Crystal	System	Method	Remark	Segregation energy to the free surface, referenced to a substitutional solute in bulk Cu, most favourable site on either fracture surface (negative favours segregation) [eV]
fcc Cu Σ19(331)[1-10] STGB containing a solute Si atom	1 solute atom per 1.11 nm²	r²SCAN	not checked against measurements	-0.46